Calculations on the reaction TaH(NH3)Cp2* → TaH(NH2)Cp2* + H* on N-terminated ε-TaN(10-11) with optB88-vdW//rev-vdW-DF2 (remark: the same calculation in rev-vdW-DF2 missed its lab check; an adsorbate's ring lies on the surface, and has nearly left its metal) yield an activation energy from the adsorbed reactant of 0.64 eV.